DFT results

| crystal | system | functional | remark | distance from Mo to its nearest neighbor [Å] |
|---|---|---|---|---|
| an extra Mo atom in amorphous Ge2As3Se5 | charge +4, mean over cells' lowest sites | r2SCAN | this method missed its lab check; a learned potential made the glass; charge or spin leaves the guest in some cells; the guest binds to a flaw of the glass in some cells | 2.48 |